First-principles data

formula, symmetry, functional, calculated band-gap energy [eV]
SrEuCN₂Br₂, Cm, HSE06, 3.18